Simulation summary

| Crystal | System | Method | Remark | Turning-point distance for a collision energy of 300 eV [Å] |
|---|---|---|---|---|
| an isolated pair of neutral Au and Pb atoms | lowest electronic state found, head-on collision, by centre-of-mass energy | scalar-relativistic MP2 | not checked against measurements | 1.067 |